Calculated properties

r²SCAN ΔSCF gives a sulfur-on-zinc antisite in zinc-blende ZnS (charge 0, atom: Zn with 4 S at 2.25 to 2.37 Å, 4.5 Å from the defect) (remark: such values missed their lab check, which had only other elements) a binding-energy shift of the Zn 2p photoemission peak from its position in the defect-free material of -0.31 eV, a Zn 2p BE shift due to initial-state effects, relative to the perfect lattice of -0.30 eV and a final-state relaxation contribution to the Zn 2p BE shift from the perfect-lattice value of -0.01 eV.